First-principles data

According to r2SCAN on HSE06 geometries, a vacancy of Si in zinc-blende SiGe (F-43m) (an ordered alloy, charge -3, spin 1/2, about C2v symmetry, nucleus: Si with 4 Ge at 2.40 to 2.44 Å, 4.47 Å from the atom with the most spin, mean of 4 alike) has a ∫(ρ↑ − ρ↓) dV over the atom's Voronoi cell of 0.012 electrons.